Calculated properties

neodymium gold silicide (Nd2AuSi3) in #44, (101) surface
functional: r2SCAN meta-GGA
surface energy γ: 1.13 J m-2

Pt5Ga intermetallic in #189, (0001) surface
functional: r2SCAN meta-GGA
surface energy γ: 1.43 J m-2

Th2Hg intermetallic in #140, (110) surface
functional: GGA-PBE
surface energy γ: 1.17 J m-2

MnP-type PdGe(111) slab
functional: r2SCAN+rVV10
surface energy γ: 1.37 J m-2